According to HSE06, tetragonal CuAl₃N₂S₂ (P4̄m2) has a calculated E_g of 1.9 eV.

According to HSE06, tetragonal Nb₂PtAu (P4/mmm) has a calculated E_g of 0.0 eV.

According to HSE06, fergusonite lutetium orthotantalate (C2/c) (-0.8% (001) biaxial strain) has a calculated E_g of 5.7 eV.

At the rMS-RPBEl level, tetragonal Ti₄WIn₃ (P4/mmm) shows a calculated E_g of 0.0 eV.

According to evGW0@r2SCAN, monoclinic SnSi₃ (Cm) has a calculated E_g of 0.9 eV.

According to DD-r2SCANH, trigonal KNaPH (P3m1) has a calculated E_g of 2.5 eV.

At the r2SCAN level, orthorhombic Ir₂RhAl₃ (Cmmm) (-2% (001) biaxial strain) shows a calculated E_g of 0.0 eV.

At the revM11 level, InGa5P6 (R3) shows a calculated E_g of 6.3 eV.

Experimentally, CuGaS0.5Se1.5 (alloy, I-42d) at ambient pressure has an optical gap of 1.67 eV (absorption). According to GW (G0W0@HSE06), Cu2Ga2Se3S (C2) (at 3 GPa) has a calculated E_g of 1.7 eV.

According to LDA (VWN), ZrFeRhGa (F-43m) (+0.75% biaxial strain in the (001) plane) has a calculated E_g of 0.0 eV.

According to mTASK, trigonal Mg₂Al₂S₃Te₂ (P3̄m1) (-1.6% (0001) biaxial strain) has a calculated E_g of 3.7 eV.

According to PBEsol, tetragonal BeGaAlSe₄ (I4̄) (+1.6% (001) biaxial strain, out-of-plane dimension fixed) has a calculated E_g of 1.6 eV.

At the HSE06 level, rhombohedral In₃PO₇ (R3m) shows a calculated E_g of 3.8 eV.

At the PBEsol level, tetragonal Mn₃MoRu₂ (P4/mmm) (remark: doubtful) shows a calculated E_g of 0.0 eV.

According to HSE06, orthorhombic W₂Mo₄RuIr (Pmmm) has a calculated E_g of 0.0 eV.

According to HSE06, monoclinic LaScTa₂O₈ (C2) (-3% (100) biaxial strain, out-of-plane dimension fixed) has a calculated E_g of 5.4 eV.